Calculated properties

According to harmonic transition-state theory on r2SCAN+rVV10//rev-vdW-DF2, the reaction Ru(CH3)(Cp)* → Ru(Cp)* + CH3* on Ru(0001) (remark: the same calculation in rev-vdW-DF2 missed its lab check on barriers; no saddle, as the path falls straight to the products) has a log10 of the forward rate constant in s⁻¹ at 200 °C of 8.1, a log10 of the forward rate constant in s⁻¹ at 300 °C of 8.8, a log10 of the forward rate constant in s⁻¹ at 400 °C of 9.3 and a 300 °C reverse rate constant per site at unit coverages, log10(k/s⁻¹) of 4.3.